Calculated properties

Calculations on SiH2I2(ad) → SiHI2(ad) + H(ad) on Ni/Si-terminated NiSi(111) precovered with 5.2 × 10¹⁴ I atoms/cm² (simulation cell of 1.16 nm² in the surface plane) with rev-vdW-DF2 (remark: not checked against measurements; it may split as it lands; the layer rearranges into a higher form than its reference, and a lower one may exist; an adsorbed state may be short-lived) yield an energy of reaction with all species adsorbed separately of 0.05 eV.

Calculations on an O atom (bonded to 1 In and 3 Ga; 3.32 Å from the defect) at interstitial H (charge +1; as a hydroxyl; nearest metals Zn at 2.5 Å, Ga at 2.5 Å, Ga at 2.6 Å, Zn at 2.6 Å and Ga at 2.7 Å) in amorphous oxide with a metal composition of In:Ga:Zn = 1:4:1 with HSE06 on r²SCAN geometries (remark: such values missed their lab check; a learned potential made the glass) yield a ¹⁷O QCC (C_Q) of 4.16 MHz.

Calculations on an O atom (bonded to 3 Ga; 3.53 Å from the defect) at interstitial H (charge -1; as H on metal; nearest metals Ga at 1.5 Å, Ga at 2.7 Å, Ga at 2.8 Å, Ga at 2.9 Å and Ga at 3.1 Å) in amorphous In-Ga oxide (In:Ga = 1:5) with r²SCAN (remark: not checked against measurements; a learned potential made the glass; usually not the lowest form at this charge; without the cell's charged background, about 0.2 eV higher per unit of positive charge; with the core hole its sign may differ) yield an initial-state chemical shift of the O 1s binding energy from its mean in the defect-free film of -0.15 eV and an initial-state O 1s core-level shift (CLS) from the same atom's binding energy in the pristine structure of 0.07 eV.

Calculations on gaseous SeOBr (name: bromooxoselenium) with binary-encounter-Bethe (BEB) theory on G0W0 levels//ωB97X-D3(BJ) (remark: not checked against measurements) yield a total electron ionization cross section at 70 eV of 9.42 Å², a total electron ionization cross section at 100 eV of 9.06 Å², a total electron ionization cross section at 200 eV of 7.06 Å², a total electron ionization cross section at 500 eV of 4.09 Å² and a total electron ionization cross section at 1000 eV of 2.46 Å².

Calculations on Ga on P's site in zinc-blende GaP (F-43m) (charge +1, spin 3/2, about Td symmetry, nucleus: Ga with 4 P at 2.35 to 2.37 Å, 5.97 Å from the atom with the most spin, mean of 12 alike) with DD-PBE0 on HSE06 geometries (remark: the ground state is unsure; the isotropic part lacks core polarization) yield a ⁶⁹Ga isotropic hyperfine coupling of 11.8 MHz and an axial hyperfine coupling constant b of ⁶⁹Ga (with A∥ = a + 2b) of 2.01 MHz.

Calculations on a single Mn adatom at a close-packed step of Ta(110) with PBEsol (remark: the same calculation in r2SCAN+rVV10 missed its lab check on metal adatoms; functionals disagree on its spin) yield an atomic adsorption energy at the ascending step edge, relative to the free atom (negative if bound) of -4.414 eV.

Calculations on the decomposition of CH3I* into CH3* and I* over the Mo/Si-terminated (110) facet of MoSi2 in its tetragonal phase with optB88-vdW//rev-vdW-DF2 (remark: the same calculation in rev-vdW-DF2 missed its lab check) yield an activation barrier relative to the adsorbed reactant of 0.64 eV and a transition-state energy referenced to the vapor-phase reactant of -0.40 eV.

Calculations on the gas-phase dissociative electron attachment e⁻ + Co(EtCp)F → Co(EtCp) + F⁻ with PBE0-D3(BJ)//ωB97X-D3(BJ) (remark: not checked against measurements) yield a thermochemical threshold at 0 K of 2.13 eV.

Calculations on a Zn atom (bonded to 4 O; 3.65 Å from the defect) (the higher in shift of 2 such) at interstitial H (charge +1; as a hydroxyl; nearest metals Ga at 2.4 Å, Zn at 2.4 Å, Ga at 3.0 Å, Zn at 3.1 Å and Zn at 3.5 Å) in amorphous gallium-zinc oxide (1:1 Ga:Zn) with r²SCAN (remark: not checked against measurements; a learned potential made the glass; without the cell's charged background, about 0.2 eV higher per unit of positive charge; with the core hole its sign may differ) yield an initial-state chemical shift of the Zn 1s binding energy from its mean in the defect-free film of 0.37 eV and an initial-state Zn 1s core-level shift (CLS) from the same atom's binding energy in the pristine structure of -0.01 eV.

With HISS, we obtain for indium on the phosphorus site near the Al2O3/indium-terminated InP(001) interface (1.1 Å into the InP from interface 2, the lower cation-terminated (001) face of InP against Al2O3, at a site bonded to 4 In) (remark: one site in one model; includes a wider rearrangement of the stack; the same calculation in HSE06 missed its lab check) an energy of the +4/+2 transition level relative to the valence-band edge of InP of 0.19 eV, an energy of the +2/0 transition level relative to the valence-band edge of InP of 1.10 eV and an energy of the 0/-1 transition level relative to the valence-band edge of InP of 1.47 eV.

With HSE06 on r²SCAN geometries, we obtain for a Zn atom (bonded to 4 O at 1.88 to 2.09 Å) in amorphous oxide with a metal composition of In:Ga:Zn = 2:1:3 (defect-free, melt-quenched sample 4) (remark: such values missed their lab check; a learned potential made the glass) a ⁶⁷Zn quadrupole coupling constant (C_Q) of -23.5 MHz.

Calculations on the aqueous reaction HOOCCOOH + Ti(OH)3(OTi(OH)3) → Ti(OH)3(OC(O)(C(O)(OH))) + Ti(OH)4 (undissociated solutes at 1 mol L⁻¹ in pure water, no explicit solvent molecules) with ωB97M-V/SMD//B3LYP-D4 (remark: checked against only a few measurements) yield a Gibbs free energy of reaction at 25 °C of 8.3 kJ mol⁻¹ and an electronic reaction energy of 20.0 kJ mol⁻¹.

Calculations on a Ga atom (neighbours O at 1.84, 1.88, 2.05 and 2.08 Å; H at 1.63 Å; nearest metal Zn at 2.89 Å; 1.63 Å from the defect) at an O vacancy holding two H (charge 0; as two H on metals; the missing O was bonded to 2 Ga and 2 Zn; nearest metals Zn at 1.9 Å, Ga at 2.0 Å, Ga at 2.1 Å, Zn at 2.4 Å and Zn at 3.4 Å) in amorphous oxide with a metal composition of In:Ga:Zn = 1:3:2 with LAK ΔSCF on r²SCAN geometries (remark: not checked against measurements; a learned potential made the glass) yield a Ga 2p core-level shift (CLS) from the mean Ga binding energy in the pristine film of -0.08 eV.

With transition-state theory with Eckart tunneling on CCSD(T)//ωB97X-D3(BJ), we obtain for the gas-phase protolysis MoO2Cl2 + PH3 → MoO2(PH2)Cl + HCl (remark: the same calculation in ωB97M-V missed its lab check on rates; its basis overbinds saddles with such heavy atoms, so the barrier is probably too low) a log₁₀ of the second-order rate constant (cm³ molecule⁻¹ s⁻¹) in the infinite-pressure limit at 100 °C of -30.2, a log₁₀ of the second-order rate constant (cm³ molecule⁻¹ s⁻¹) in the infinite-pressure limit at 200 °C of -26.6, a log₁₀ of the second-order rate constant (cm³ molecule⁻¹ s⁻¹) in the infinite-pressure limit at 300 °C of -24.2 and a log₁₀ of the second-order rate constant (cm³ molecule⁻¹ s⁻¹) in the infinite-pressure limit at 400 °C of -22.5.

Calculations on an ordered monolayer of the phosphonic acid C18H39O3P (R-PO(OH)2 → RPO3H* + ½ H2, R = octadecyl) on bare Ir(111) substrate (surface density 3.93 molecules per nm², 1 in each cell) with BEEF-vdW on rev-vdW-DF2 geometries (remark: this kind of calculation missed its lab check; such changes were mostly too negative) yield a work function change upon coating of -1.95 eV.

Calculations on gaseous ZrCl3(Me-amd) (name: trichloro(N,N'-dimethylacetamidinato)zirconium) with G0W0@ωB97X-D3(BJ)//ωB97X-D3(BJ) (remark: not checked against measurements) yield an ionisation energy of occupied level 25, counted from the highest, degenerate levels grouped of 37.9 eV.

Calculations on the elementary step SiH4* → SiH3* + H* on the Si termination of CoSi2(111) at 5.4 nm⁻² Co precoverage (simulation cell of 1.12 nm² in the surface plane) with r²SCAN+rVV10//rev-vdW-DF2 (remark: not checked against measurements; may include the slab's own magnetism; an adsorbed state may be short-lived; it may split as it lands) yield an energy of reaction with all species adsorbed separately of -1.39 eV.

With ωB97M-V without VV10//ωB97X-D3(BJ), we obtain for gaseous TeH(hmds) (name: (bis(trimethylsilyl)amido)hydridotellurium) a magnitude of the dipole moment of 0.29 D.

With HSE06 ΔSCF, we obtain for an O atom (bonded to 1 H at 1.01 Å, 1 Zn at 1.99 Å and 2 Hf at 2.13 to 2.66 Å; bonded to the added H; 0.4 Å into the amorphous HfO2 from the interface) at a Zn vacancy with added H (charge -1; 1.4 Å into the amorphous InGaZn4O7 from the interface) in a stack of all-amorphous HfO2-on-InGaZn4O7 stack (remark: atoms' shifts narrowly missed their lab check; one small model of the interface; includes a wider rearrangement of the stack; the passivant doesn't stay bonded at the defect) a defect-induced shift in the O 1s binding energy of the same atom of 1.35 eV.

With HSE06-D3(BJ)//r²SCAN+rVV10, we obtain for the reaction Al* + 3 F* + CH3COOH(g) → Al vacancy + AlF2(CH3COO)(g) + HF(g) at a top Al atom (originally bonded to 3 F and 3 O) on fluorinated alpha-Al2O3(0001), 10.2 F/nm² (reconstructed surface, 1.37 nm² cell) (remark: r2SCAN+rVV10 missed its lab check on which materials etch; the surface has many rebuilt forms, and lower ones may exist) an overall reaction energy per removed atom of 4.06 eV.

Calculations on cobalt incorporated on the silicon sublattice (Co_Si) in zincblende SiGe (an ordered alloy, charge -1, spin 1, about Cs symmetry, nucleus: Si with 4 Ge at 2.39 to 2.41 Å, 3.93 Å from the atom with the most spin, mean of 4 alike) with HSE06 (remark: the isotropic part lacks core polarization) yield a ²⁹Si HFC Axx (principal value of smallest magnitude) of -8.17 MHz, a ²⁹Si hyperfine parameter A2 (principal values ordered by magnitude) of -8.53 MHz and a silicon-29 hyperfine interaction along the principal axis of strongest coupling of -11.5 MHz.

Calculations on the product complex of the gas-phase protolysis Rh(EtCp)(cod) + HI → Rh(cod)I + EtCpH (singlet; EtCpH: 1-ethylcyclopentadiene, cod: 1,5-cyclooctadiene) with ωB97X-D3(BJ) yield a distance between the Rh and C atoms whose bond is broken in the reaction of 2.15 Å, a Rh-C Mayer bond order (bond broken by the reaction) of 2.31, a distance between the H and I atoms whose bond is broken in the reaction of 2.74 Å, a H-I Mayer bond order (bond broken by the reaction) of 0.00, a Rh-I internuclear distance for the bond formed in going from reactants to products of 2.72 Å and a Mayer bond order (MBO) of the Rh–I bond created during the reaction of 0.79.

With optB86b-vdW on r²SCAN geometries, we obtain for Sn migration by the vacancy mechanism in Ti2AlC (P63/mmc) (on Al's site, paired with a vacancy of Al) (remark: not checked against measurements; activation energies built on it missed their lab check) an activation energy for migration within the (001) plane of 0.82 eV and a highest transition-state energy among the impurity hops, referenced to the ground-state impurity–vacancy complex of 0.76 eV.

Calculations on an Ru atom dissolved interstitially in amorphous CaMgSi2O6 (EF − E_VBM = Eg/2) with HSE06 on r²SCAN geometries (remark: not checked against measurements; a learned potential made the glass) yield a lowest-energy charge state of 2 e.

Calculations on the reaction In* + PEt3(g) → In(PEt3)* at a top In atom (originally bonded to 3 O and 3 F) on fluorinated (111)-oriented slab of bixbyite In2O3 with 3.4 × 10¹⁴ fluorine atoms per cm² (lateral cell area of 1.78 nm²) with HSE06-D3(BJ)//r²SCAN+rVV10 (remark: not checked against measurements; a state may be metastable) yield a reaction energy of ligand uptake of -1.41 eV.

With PBEsol on HSE06 geometries, we obtain for Ca on Y's site next to Zr on Y's site in cubic Y2O3 (Ia-3) (charge -1, spin 1/2, on the Y site with 6 O at a mean 2.28 Å and the Y site with 6 O at a mean 2.28 Å, about C1 symmetry, nucleus: Y with 6 O at 2.27 to 2.33 Å, 3.82 Å from the atom with the most spin) a net spin within the atom's Voronoi cell of 0.104 electrons.

With r²SCAN+rVV10, we obtain for the reaction Si-O + HCl → Si-Cl + H-O of one molecule with one Si-O bond in SiOₓ (amorphous, x = 1.75, cell formula Si40O70) (at one 1.65 Å bond picked for a low transition state, with the attacked Si bonded to 3 O and 1 Si, and the leaving O to 2 Si at an angle of 146° to the bond, in the product) (remark: the glass is a bond-switching model) a partial charge of the attacked silicon from Bader analysis of 2.19 e, a partial charge (Bader) on the leaving O of -1.48 e, a Bader charge on the Cl atom of the molecule of -0.75 e and an AIM charge on the hydrogen atom being transferred of 0.66 e.

With r²SCAN, we obtain for an O atom (bonded to 1 In and 2 Ga; 3.72 Å from the defect) at interstitial H (charge -1; as a hydroxyl; nearest metals Ga at 2.4 Å, Ga at 2.6 Å, Ga at 2.6 Å, In at 2.7 Å and In at 3.4 Å) in amorphous indium-gallium oxide (1:1 In:Ga) (remark: not checked against measurements; a learned potential made the glass; metals trap two of the electrons, and in HSE06 such forms are almost never as stable as charge +1; without the cell's charged background, about 0.2 eV higher per unit of positive charge; with the core hole its sign may differ) an initial-state chemical shift of the O 1s binding energy from its mean in the defect-free film of -0.02 eV and an initial-state O 1s core-level shift (CLS) from the same atom's binding energy in the pristine structure of 0.15 eV.

Calculations on the aqueous SiF3-OSi(OH)3 + HF reaction (Si–O cleavage, SiO2 cluster model) (no extra explicit waters, [etchant] = 1 mol/L, by an associative mechanism) with ωB97M-V/C-PCM//B3LYP-D4 (remark: this method missed its lab check; the change with temperature is unreliable) yield a log10 of the per-bond transition state theory rate in s⁻¹ at 80 °C in 1 M etchant of -3.6.

With HSE06, we obtain for a missing Ge atom close to the SiO2/Ge(001) heterointerface (3.4 Å on the Ge side of interface 1, site bonded to 4 Ge atoms) (remark: one site in one model; not converged with the cell's size; this method missed its lab check) a trap energy ET − EV for the -1/-2 transition, referenced to the Ge valence band of 0.17 eV, a thermodynamic transition level (-1/-2), energy below the conduction band minimum of Ge of 0.49 eV, a defect level (-1/-2) above EV of a-SiO2 of 3.57 eV and an E_CBM(a-SiO2) − ε(-1/-2) of 3.91 eV.

With r²SCAN, we obtain for a defect pair of gold on a lattice site and a vanadium interstitial in diamond cubic Si (Fd-3m) (total magnetic moment 1 μB for q = +1 and 2 μB for q = 0) (remark: may be a broken-symmetry spin state; such values missed their lab check) a lattice relaxation energy in charge state +1, starting from the relaxed structure of charge state 0 of 0.03 eV, a HR factor, q = +1, starting at the q = 0 geometry of 1.4, a ħω_eff, charge state q = +1, along the +1/0 configuration coordinate of 18 meV, a lattice relaxation energy in charge state 0, starting from the relaxed structure of charge state +1 of 0.03 eV, a HR factor, q = 0, starting at the q = +1 geometry of 1.7 and a ħω_eff, charge state q = 0, along the +1/0 configuration coordinate of 18 meV.

With LAK ΔSCF on r²SCAN geometries, we obtain for the O atom (of those within 4 Å) whose 1s level changes most at an O vacancy (charge +2) in amorphous oxide with a metal composition of In:Ga:Zn = 10:1:1 (remark: not checked against measurements; a learned potential made the glass; without the cell's charged background, about 0.2 eV higher per unit of positive charge; some sites aren't minima in HSE06; some sites include a lasting rearrangement of the glass) a mean O 1s binding energy of the 10 sites bound to 4 In minus that of all O atoms in the defect-free film of 0.29 eV.